Calculations on N on O's site next to N on O's site in monoclinic ZrO2 (P21/c) (charge +2, spin 1, on the O site with 3 Zr at a mean 2.09 Å and the O site with 3 Zr at a mean 2.09 Å, about C1 symmetry) with r2SCAN on HSE06 geometries (remark: such values missed their lab check; the ground state is unsure; not corrected for spin contamination; values under 150 MHz may be the supercell's) yield a ZFS parameter D (spin-spin only) of 17627 MHz and an unsigned ZFS E value (electron spin dipolar term only) of 71 MHz.
Calculations on Zn incorporated on the Si sublattice in 3C-SiC (#216) (polytype: 3C, defect charge: +1, total spin: 3/2, approx. defect point group: Td) with hybrid DFT (HSE06) (remark: such values missed their lab check; not corrected for spin contamination; values under 150 MHz may be the supercell's) yield a ZFS parameter D (spin-spin only) of 0.00 MHz and an unsigned ZFS E value (electron spin dipolar term only) of 0.00 MHz.
With PBEsol on HSE06 geometries, we obtain for N incorporated on the O sublattice complexed with Al incorporated on the Ge sublattice in α-quartz GeO2 (q = 0, S = 1, approximate C1 symmetry) (remark: such values missed their lab check; not corrected for spin contamination; values under 150 MHz may be the supercell's) a ZFS parameter D (spin-spin only) of 42649 MHz and an unsigned ZFS E value (electron spin dipolar term only) of 125 MHz.
Calculations on an Al-site vacancy complexed with N incorporated on the O sublattice in theta-Al2O3 (#12) (charge -2, spin 1, on the Al site with 4 O at a mean 1.77 Å and the O site with 3 Al at a mean 1.83 Å, about Cs symmetry) with DD-PBE0 on HSE06 geometries (remark: such values missed their lab check; not corrected for spin contamination) yield a ZFS parameter D (spin-spin only) of 48807 MHz and an unsigned ZFS E value (electron spin dipolar term only) of 431 MHz.
Calculations on the Ge–vacancy pair in diamond (C) (q = 0, S = 1, approximate D3d symmetry) with PBEsol on HSE06 geometries (remark: such values missed their lab check; not corrected for spin contamination) yield a ZFS parameter D (spin-spin only) of 813 MHz and an unsigned ZFS E value (electron spin dipolar term only) of 0.00 MHz.
Calculations on a vacancy of Ga next to interstitial H in zinc-blende GaP (F-43m) (charge 0, spin 1, about C3v symmetry) with PBEsol on HSE06 geometries (remark: such values missed their lab check; not corrected for spin contamination) yield a ZFS parameter D (spin-spin only) of 603 MHz and an unsigned ZFS E value (electron spin dipolar term only) of 0.00 MHz.